Formula; System; Theory; Remark; Result
gas-phase protolysis Pt(CH3)CpCl2 + HCl → PtCpCl3 + CH4; -; ωB97X-D3(BJ); -; "Pt–Cl internuclear separation for the new bond in the first-listed product 2.30 Å; Mayer bond index for the Pt-Cl bond formed in the first product 0.83; Hirshfeld charge q(Pt) in the first product 0.52 e; interatomic distance R(H-C) of the newly created bond in the second product 1.10 Å; Mayer bond order (MBO) of the newly formed H–C bond in the second product 1.00"
β-Si₃N₄(0001) surface with 6.0 NH₂ and 6.0 NH groups per nm²; "C atom (in a molecule with no bond to the surface; bonded to 2 H, O and C; one of 4 alike) of intact adsorbed Si(OEt)4, coverage 0.67 per nm²"; r2SCAN ΔSCF on r2SCAN+rVV10 geometries; its lab check passed, but had no case like this; C 1s BE (vs. E_vac of the adsorbate-free surface, one-point calibration to experiment) 291.03 eV